DFT results

Au₂Ca₂Ba₃ (space group C2/m); r²SCAN; minimum Ca–Au interatomic distance 3.01 Å; minimum Ba–Au interatomic distance 3.38 Å
C₁₅H₁₁BrF₃NO₂S (space group P2₁); r²SCAN+rVV10; minimum C–Br interatomic distance 1.87 Å
Pb2Mn(BO3)2 (space group C2/m); r²SCAN+U; minimum B–O interatomic distance 1.37 Å; minimum Mn–O interatomic distance 2.15 Å; minimum Pb–O interatomic distance 2.59 Å
Sn₁₅Sr₂Ba₂ (space group R3̄m); r²SCAN; smallest tin–tin separation d_min 3.05 Å; minimum Sr–Sn interatomic distance 3.24 Å; minimum Ba–Sn interatomic distance 3.64 Å
CdK₃B₅O₁₀ (space group P2₁/c); r²SCAN; minimum B–O interatomic distance 1.33 Å; minimum Cd–O interatomic distance 2.15 Å; minimum K–O interatomic distance 2.61 Å
NiCa₃Ba (space group Pm3̄m); r²SCAN; minimum Ca–Ni interatomic distance 2.86 Å; minimum Ba–Ca interatomic distance 4.04 Å
Pd₂RhCa₅ (space group Pbam); r²SCAN; minimum Ca–Rh interatomic distance 2.75 Å; minimum Ca–Pd interatomic distance 3.01 Å
ordered Mg₀.₂₅Zn₀.₇₅Al₃ (space group P4/mmm); r²SCAN; smallest aluminum–aluminum separation d_min 2.81 Å; minimum Zn–Al interatomic distance 2.81 Å; minimum Mg–Al interatomic distance 2.83 Å
Co₂YLaO₆ (space group Pmc2₁); r²SCAN+U; minimum Co–O interatomic distance 1.89 Å; minimum Y–O interatomic distance 2.27 Å; minimum La–O interatomic distance 2.37 Å
WFe3Si2 (space group P4/mmm); r²SCAN; minimum Fe–Si interatomic distance 2.35 Å; minimum W–Fe interatomic distance 2.62 Å
InBa₅Br₅ (space group C2/m); r²SCAN+rVV10; minimum Ba–In interatomic distance 3.32 Å; minimum Ba–Br interatomic distance 3.33 Å
C₁₉H₁₀O₃ (space group P1̄); r²SCAN+rVV10; minimum C–H interatomic distance 1.08 Å; minimum C–O interatomic distance 1.23 Å; smallest carbon–carbon separation d_min 1.35 Å